| formula | symmetry | system | method | remark | result | lab value |
|---|---|---|---|---|---|---|
| ReTiSi | P-62m | +2% axial strain in the [0001] direction | r²SCAN | without LO-TO splitting | highest-frequency Γ mode without LO–TO splitting 478 cm⁻¹ | - |
| Cu2SrO3 | Cmmm | at a pressure of 3 GPa | PET-OMat-S (machine-learned potential) | without LO-TO splitting | highest-frequency Γ mode without LO–TO splitting 589 cm⁻¹ | - |
| HfO2 | Pca21 | +0.8% biaxial strain in the (010) plane | GGA-PBEsol | - | longest O bond length in the first coordination shell 2.238 Å; strain along the (010) plane normal -0.575 % | - |
| ZrHfGe2O8 | C2/m | +1.5% axial strain in the [010] direction | AM05 | - | direction-averaged hole mass m_h (harmonic mean) 1.728 m_0 | - |
| hexagonal molybdenum ditelluride | - | - | GW (G0W0@PBE) | - | computed electronic band gap 0.97 eV | band gap 1.0 eV (indirect, bulk) |
| SnMoS4 | P-6m2 | - | PET-OMAD-S (machine-learned potential) | doubtful: it includes the strain energy of another functional's geometry | E_form -0.46 eV atom⁻¹ | - |
| MoRu4NbC6 | P-6m2 | +4.5% strain along [0001], no Poisson relaxation | GGA-PBEsol | - | density of electronic states g(E) within roughly 0.4 eV on either side of the Fermi level 0.554 states/eV per atom; strain energy E_s 45.13 meV per atom; longitudinal stress in uniaxial tension (+) or compression (−) 31.06 GPa | - |
| CaSrC2O6 | Pmc21 | (001) in-plane biaxial strain of +2.25%, no out-of-plane cell relaxation | GGA-PBE | - | conduction-band effective mass 0.94 m_0 | - |
| Zn2Cd3Se5 | R3m | +1% equibiaxial strain in (11-20) | r²SCAN | - | direction-averaged hole mass m_h (harmonic mean) 0.288 m_0; strain energy E_s 1.332 meV per atom; half-trace of the in-plane stress tensor (compression negative) 0.932 GPa | - |
| PdCoFe2 | P4/mmm | - | LDA | - | density of electronic states g(E) within roughly 0.2 eV on either side of the Fermi level 0.854 states/eV per atom; mean magnitude of the group velocity on the Fermi surface 3.016 10⁵ m/s; spin polarization P close to the Fermi level -57.21 %; largest on-site spin moment 2.696 Bohr magnetons | - |
| Ni6PtFe | Pmm2 | -0.5% equibiaxial strain in (001) | TPSS | - | magnetic moment per atom 0.89 Bohr magnetons per atom | - |
| Al2GaLuO6 | R3 | - | r²SCAN | - | direction-averaged hole mass m_h (harmonic mean) 1.846 m_0 | - |